N in the Σ = 5 (210) symmetric tilt boundary of fcc Rh, tilt axis [001], 1.24 solute atoms per nm² by RPBE (remark: the same calculation in r2SCAN missed its lab check) => strongest-binding-site segregation energy, relative to the most stable site in bulk Rh (negative if bound) -1.05 eV